First-principles data

Q: What does DFT-r2SCAN give for ordered Hf₃.₅Zr₀.₅FeNiAs₂ (Cm)?
A: The mean Zr–neighbor distance (7 nearest neighbors) is 2.799 Å and the mean Hf–neighbor distance (7 nearest neighbors) is 2.773 Å.